Q: What does rev-vdW-DF2 give for W(CO)6 adsorbate on the clean (0001) surface of cobalt (molecularly adsorbed at 1.19 per nm²) (remark: at best metastable, as a reacted form is lower in r2SCAN+rVV10)?
A: The shortest bond from adsorbate C to surface Co is 1.82 Å.